Within transition-state theory on ωB97M-V//r2SCAN+rVV10, the reaction O-H* + HfCpCl3 → O-HfCl3* + CpH (HfCpCl3 = trichloro(cyclopentadienyl)hafnium) at a full inhibitor layer of acetic acid (bound by AcOH + OH* → C2H3O2* + H2O; 3.4 per nm²) on a-SiO2 with a surface OH coverage of 4.1 per nm² (1.45 nm² periodic slab, gas held at 10 Pa) (remark: not checked against measurements; one patch of a glass that a learned potential made; the slab has a lower form; with estimated vibrations) is found to have a base-10 logarithm of the per-site net rate in s⁻¹ at 150 °C, assuming no competing reactions of -22.0, a base-10 logarithm of the per-site net rate in s⁻¹ at 250 °C, assuming no competing reactions of -18.2 and a base-10 logarithm of the per-site net rate in s⁻¹ at 350 °C, assuming no competing reactions of -15.7.